formula & symmetry & system & functional & remark & result \\
\hline
diamond cubic silicon & Fd3̄m & C(Si)–As(Si) center, net spin 0 μB at charge +1 and 1 μB at charge 0 & r²SCAN & the pair isn't bound at some charges; such barriers missed their lab check, and real ones can be far lower & classical capture barrier from the configuration-coordinate curves (hole capture at charge 0) 0.04 eV \\
IGZO & P2/m & V(O)–Mg(Zn) center, with its cations ordered, on the O site with 3 In + 1 Zn neighbours at a mean 2.12 Å, net spin 0 μB at charge +2 and 1 μB at charge +1 & HSE06 & one charge is never the lowest (negative U); the pair isn't bound at some charges; from an extrapolated curve; such barriers missed their lab check, and real ones can be far lower & classical capture barrier from the configuration-coordinate curves (electron capture at charge +2) 0.07 eV; Marcus capture barrier (electron capture at charge +2) 0.08 eV; Marcus capture barrier (hole capture at charge +1) 0.72 eV \\
α-gallium nitride & - & Hg(Ga) defect, net spin 1 μB at charge 0 and 0 μB at charge -1 & r²SCAN & such barriers missed their lab check, and real ones can be far lower & classical capture barrier from the configuration-coordinate curves (electron capture at charge 0) 1.71 eV \\
monoclinic hafnium oxide & P2₁/c & W(Hf) defect, net spin 1 μB at charge +1 and 2 μB at charge 0 & r²SCAN & such barriers missed their lab check, and real ones can be far lower & classical capture barrier from the configuration-coordinate curves (electron capture at charge +1) 0.23 eV; Marcus capture barrier (electron capture at charge +1) 0.22 eV \\
beta-Si3N4 & P63/m & Si on N's site next to a vacancy of N, on the N site with 3 Si neighbours at a mean 1.73 Å and the N site with 3 Si neighbours at a mean 1.74 Å, net spin 1 μB at charge +1 and 0 μB at charge 0, in a metastable form at charge +1 & r²SCAN & such barriers missed their lab check, and real ones can be far lower & classical capture barrier from the configuration-coordinate curves (hole capture at charge 0) 0.02 eV; Marcus capture barrier (hole capture at charge 0) 0.00 eV \\
4H-silicon carbide & - & V(Si)–F(C) center, on the hexagonal site of C and the quasi-cubic site of Si, net spin 1 μB at charge 0 and 0 μB at charge -1 & r²SCAN & such barriers missed their lab check, and real ones can be far lower & classical capture barrier from the configuration-coordinate curves (electron capture at charge 0) 0.24 eV; Marcus capture barrier (electron capture at charge 0) 0.30 eV; Marcus capture barrier (hole capture at charge -1) 1.61 eV \\
α-quartz silica & P3₂21 & Hᵢ–Mg(Si) center, net spin 0 μB at charge +1 and 1 μB at charge 0, in a metastable form at charge 0 & HISS & it has rearranged away from the named sites; a lower electronic state was found; one vibration describes it poorly; from an extrapolated curve; such barriers missed their lab check, and real ones can be far lower & classical capture barrier from the configuration-coordinate curves (electron capture at charge +1) 0.10 eV \\
beta-gallium oxide & - & Nᵢ defect, net spin 0 μB at charge +3 and 1 μB at charge +2, in a metastable form at charge +3 & HSE06 & the same atoms are lower as another defect; the host also self-traps holes; such barriers missed their lab check, and real ones can be far lower & classical capture barrier from the configuration-coordinate curves (hole capture at charge +2) 0.02 eV; Marcus capture barrier (hole capture at charge +2) 0.02 eV \\